crystal	space group	system	functional	remark	isotropic ¹³C hyperfine coupling a [MHz]	axial ¹³C hyperfine coupling b (A∥ = a + 2b) [MHz]	net spin on the atom (in its Voronoi cell) [electrons]
4H-SiC	P63mc	sulfur-vacancy pair (S_C–V_C), 4H polytype, charge +1, spin 1/2, on the hexagonal site of C and the quasi-cubic site of C, about Cs symmetry, nucleus: C with 4 Si at 1.87 to 1.90 Å, 1.88 Å from the atom with the most spin, mean of 2 alike	DD-PBE0 on HSE06 geometries	-	22.5	7.37	0.069
C	Fd-3m	beryllium-carbon pair (Be_C–C_i), charge -1, spin 1/2, about C1 symmetry, nucleus: C with 3 C at 1.25 to 1.45 Å and 1 Be at 1.82 Å, part of the defect, 1.25 Å from the atom with the most spin	PBEsol on HSE06 geometries	this charge is never the stable one	-14.8	-4.87	-0.008